Simulation summary

Within DFT-r2SCAN, Ge replacing Si neighboring C replacing O (Ge<sub>Si</sub>–C<sub>O</sub>) in low quartz (SiO<sub>2</sub>) (charge 0, C1 symmetry, atom: the defect's C, with 1 Si and 1 Ge as neighbours) is found to have an on-site force constant (stiffest axis, with all other atoms held) of 41.2 eV/Å², an on-site force constant (middle axis, with all other atoms held) of 9.08 eV/Å² and an on-site force constant (softest axis, with all other atoms held) of 3.57 eV/Å².
An Al vacancy neighboring O replacing N (V<sub>Al</sub>–O<sub>N</sub>) in AlN (charge -2, Cs symmetry, atom: the defect's O, with 3 Al as neighbours) was studied in DFT-r2SCAN, where its on-site force constant (stiffest axis, with all other atoms held) equals 23.1 eV/Å², its on-site force constant (middle axis, with all other atoms held) equals 20.6 eV/Å² and its on-site force constant (softest axis, with all other atoms held) equals 8.24 eV/Å².
The H interstitial neighboring Ti replacing Si (H<sub>i</sub>–Ti<sub>Si</sub>) in beta-Si<sub>3</sub>N<sub>4</sub> in P6<sub>3</sub>/m (charge 0, Cs symmetry, atom: the defect's H, with 1 N and 1 Ti as neighbours) was studied in DFT-r2SCAN, where its on-site force constant (stiffest axis, with all other atoms held) equals 38.0 eV/Å², its on-site force constant (middle axis, with all other atoms held) equals 4.20 eV/Å², its on-site force constant (softest axis, with all other atoms held) equals 3.48 eV/Å² and its harmonic zero-point energy with H less that with D equals 92 meV.
A Si self-interstitial neighboring an As substitutional (Si<sub>i</sub>–As<sub>Si</sub>) in Si (charge +1, C1 but nearly Cs symmetry, atom: the defect's Si, with 6 Si and 1 As as neighbours) was studied in DFT-r2SCAN (remark: the structure may be metastable in r2SCAN; further local modes may be missing), where its on-site force constant (stiffest axis, with all other atoms held) equals 12.2 eV/Å², its on-site force constant (middle axis, with all other atoms held) equals 5.67 eV/Å² and its on-site force constant (softest axis, with all other atoms held) equals 4.58 eV/Å².
The H interstitial neighboring N replacing O (H<sub>i</sub>–N<sub>O</sub>) in hexagonal La<sub>2</sub>O<sub>3</sub> (charge 0, at a 6-fold site of O, C3v symmetry, atom: the defect's N, with 1 H, 6 La and 5 O as neighbours) was studied in DFT-r2SCAN, where its on-site force constant (stiffest axis, with all other atoms held) equals 44.9 eV/Å², its on-site force constant (middle axis, with all other atoms held) equals 3.75 eV/Å² and its on-site force constant (softest axis, with all other atoms held) equals 3.70 eV/Å².
The C interstitial (C<sub>i</sub>) in zinc-blende Si<sub>0.5</sub>Ge<sub>0.5</sub> (an ordered alloy, charge -1, Cs symmetry, atom: the defect's C, with 2 Si and 1 Ge as neighbours) was studied in DFT-r2SCAN, where its on-site force constant (stiffest axis, with all other atoms held) equals 39.0 eV/Å², its on-site force constant (middle axis, with all other atoms held) equals 20.7 eV/Å² and its on-site force constant (softest axis, with all other atoms held) equals 1.30 eV/Å².
Within DFT-r2SCAN, a C self-interstitial neighboring antisite C on the Si sublattice (C<sub>i</sub>–C<sub>Si</sub>) in 4H-SiC (4H polytype, charge +1, Cs symmetry, atom: the other of the defect's two C, with 3 C as neighbours) is found to have an on-site force constant (stiffest axis, with all other atoms held) of 53.9 eV/Å², an on-site force constant (middle axis, with all other atoms held) of 35.5 eV/Å² and an on-site force constant (softest axis, with all other atoms held) of 20.8 eV/Å².
Within DFT-r2SCAN, F replacing N neighboring F replacing N (F<sub>N</sub>–F<sub>N</sub>) in GaN (charge +2, C1 symmetry, atom: the defect's F with the longer distance to its nearest Ga, with 3 Ga and 1 F as neighbours) is found to have an on-site force constant (stiffest axis, with all other atoms held) of 7.68 eV/Å², an on-site force constant (middle axis, with all other atoms held) of 4.61 eV/Å² and an on-site force constant (softest axis, with all other atoms held) of 3.60 eV/Å².
Within DFT-r2SCAN, N on C's site next to interstitial H in C in Fd-3m (charge 0, C3v symmetry, atom: the defect's N, with 1 H and 3 C as neighbours) is found to have an on-site force constant (stiffest axis, with all other atoms held) of 51.6 eV/Å², an on-site force constant (middle axis, with all other atoms held) of 49.6 eV/Å² and an on-site force constant (softest axis, with all other atoms held) of 36.3 eV/Å².
W replacing In neighboring C replacing O (W<sub>In</sub>–C<sub>O</sub>) in c-In<sub>2</sub>O<sub>3</sub> (charge +3, C1 symmetry, atom: the defect's C, with 1 O, 1 W and 2 In as neighbours) was studied in DFT-r2SCAN, where its on-site force constant (stiffest axis, with all other atoms held) equals 32.2 eV/Å², its on-site force constant (middle axis, with all other atoms held) equals 12.8 eV/Å² and its on-site force constant (softest axis, with all other atoms held) equals 6.99 eV/Å².
Within DFT-r2SCAN, a Ge vacancy neighboring Si replacing Ge (V<sub>Ge</sub>–Si<sub>Ge</sub>) in rutile GeO<sub>2</sub> in P4<sub>2</sub>/mnm (charge -4, C1 but nearly Cs symmetry, atom: the defect's Si, with 6 O as neighbours) is found to have an on-site force constant (stiffest axis, with all other atoms held) of 31.3 eV/Å², an on-site force constant (middle axis, with all other atoms held) of 27.5 eV/Å² and an on-site force constant (softest axis, with all other atoms held) of 21.2 eV/Å².
The H interstitial neighboring Al replacing Zr (H<sub>i</sub>–Al<sub>Zr</sub>) in ordered Hf<sub>0.5</sub>Zr<sub>0.5</sub>O<sub>2</sub> in Pc (polar orthorhombic phase, Hf and Zr in alternate (001) planes, charge 0, C1 symmetry, atom: the defect's H, with 1 O and 1 Hf as neighbours) was studied in DFT-r2SCAN (remark: further local modes may be missing), where its on-site force constant (stiffest axis, with all other atoms held) equals 42.1 eV/Å², its on-site force constant (middle axis, with all other atoms held) equals 4.28 eV/Å², its on-site force constant (softest axis, with all other atoms held) equals 1.32 eV/Å² and its harmonic zero-point energy with H less that with D equals 89 meV.